Rb2TeS (space group Pnma); HSE; calculated band gap: 2.7 eV
sulvanite-type NbCu3Te4, temperature: 600, bands: hse06, carriers: holes, doping: 19; r2SCAN's bands fitted to HSE06's (with spin-orbit coupling); band gap of the bands used, in HSE06 with spin-orbit coupling: 1.46 eV